RPBE//PBE0-D3(BJ) predicts that the gas-phase reaction SiH3F → SiH2F + H (remark: not checked against measurements) has a reaction enthalpy at 298 K of 359.4 kJ/mol. transition-state theory on optB88-vdW//r2SCAN+rVV10 gives MoOF4 adsorbed on a-SiO2 with an OH site density of 4.1 sites/nm² (supercell area 1.45 nm², p_gas = 10 Pa) (remark: not checked against measurements; one patch of a glass that a learned potential made; the slab has a lower form) a log10 of the equilibrium fractional coverage by the intact molecule, ignoring reactions (250 °C) of -4.6. PBE0-D3(BJ)//ωB97X-D3(BJ) predicts that the HfF2Cl + F⁻ channel of DEA to gaseous HfF3Cl (remark: not checked against measurements) has a thermochemical threshold energy at 0 K of 3.53 eV. LAK on r2SCAN geometries predicts that an O atom (of a hydroxyl; neighbours Zn at 2.08 Å (which has 4 O), In at 2.17 Å (5 O), In at 2.31 Å (5 O); H at 1.009 Å; 1.01 Å from the defect) at interstitial H (charge +1; as a hydroxyl; nearest metals Zn at 2.4 Å, In at 2.5 Å, In at 2.6 Å, In at 2.7 Å and In at 2.7 Å) in In-Ga-Zn oxide (amorphous, 4:1:1 metal atomic ratio) (remark: such values missed their lab check; a learned potential made the glass) has a quadrupole coupling C_Q of ¹⁷O of -3.86 MHz and a field-gradient asymmetry η of 0.63. r2SCAN on r2SCAN+rVV10 geometries gives a surface Mo atom (bonded to 10 Mo, and to 2 Cl of the adsorbate; 0.1 Å above the adsorbate-free surface's top heavy atom) beside the adsorbed product of the step MoCl3* → MoCl2* + Cl* (earlier: MoCl5 dissociates at its bond to Cl, then the fragment gives Cl to the face) on adsorbate-free Mo (110) facet (θ = 0.89 nm⁻²) (remark: the product may have lower forms) a Bader charge of Mo (ground state) of 0.24 e and a Bader charge of Mo (with the core hole, counting its charge) of -0.17 e. BEEF-vdW on rescaled rev-vdW-DF2 geometries predicts that Hf-doped Pt(111) (one substitutional Hf in the topmost layer) (remark: the same calculation in rev-vdW-DF2 missed its lab check on pure metals) has a substitution energy (Hf taken from solid Hf, Pt returned to solid Pt) of -3.75 eV and a segregation energy (from the like site 4.6 Å deep, negative if this site is favored) of 0.78 eV. r2SCAN+rVV10 predicts that Gd-doped m-Hf0.5Zr0.5O2 (P21/c), 6.25 cat% Gd, with 1.56% compensating O vacancies (in-plane lattice fixed to the polar phase's (001) plane at -2% biaxial strain, most stable orientation of this phase, one Hf15Zr15Gd2O63 special quasirandom structure) (remark: not checked against measurements; 4f levels left out) has a theoretical band gap (counting any defect levels) of 4.19 eV. r2SCAN+rVV10 predicts that the reaction Si-C + CH3OH → Si-OCH3 + H-C of one molecule with one Si-C bond in hydrogenated amorphous silicon carbonitride (SiCN:H) with 39% H (modelled as Si36N22C28H54) (at one 1.89 Å bond picked as typical, with the attacked Si bonded to 3 N and 1 C, and the leaving C to 2 H and 2 Si at angles of 107°, 110° and 115° to the bond, in the product) (remark: the glass is a bond-switching model) has a Bader charge of the attacked Si of 3.12 e, a Bader charge of the leaving C of -0.64 e, a Bader charge of the molecule's O of -1.40 e and a Bader charge of the transferred H of 0.02 e.